First-principles data

We ran rev-vdW-DF2 on one O adatom on unsupported puckered single-layer SnS and found that its stable charge state at midgap Fermi level is 0.00 e. When benzene adsorbed on bare Mo(110) (adsorbed as the whole molecule, 0.89 per square nanometre) is calculated with r²SCAN+rVV10, the Bader charge on the adsorbate (net, positive for electron loss) is -0.97 e and the ΔΦ is -0.73 eV.